Simulation summary

## monoclinic ZrO2 in P21/c, Cl on O's site next to Nb on Zr's site, charge 0, spin 1, on the O site with 3 Zr at a mean 2.09 Å, about C1 symmetry, nucleus: Zr with 6 O at 2.04 to 2.26 Å and 1 Cl at 2.62 Å, 3.6 Å from the atom with the most spin
r2SCAN on HSE06 geometries results
remark: hardly checked against measurements for such a metal; the isotropic part is numerically unsure by about 3 MHz; the isotropic part lacks core polarization; in a test radical the isotropic part was over 25% off the all-electron value
⁹¹Zr Fermi contact term A_iso: -3.91 MHz

## ordered Hf₀.₅Zr₀.₅O₂ in #7, Zn substitutional on Hf, polar orthorhombic phase, Hf and Zr in alternate (001) planes, charge -1, spin 1/2, about C1 symmetry, nucleus: Zr with 7 O at 2.01 to 2.28 Å, 2.28 Å from the atom with the most spin
r2SCAN on HSE06 geometries results
remark: this charge is never the stable one; the isotropic part is numerically unsure by about 3 MHz; the isotropic part lacks core polarization; in a test radical the isotropic part was over 25% off the all-electron value
⁹¹Zr Fermi contact term A_iso: 8.08 MHz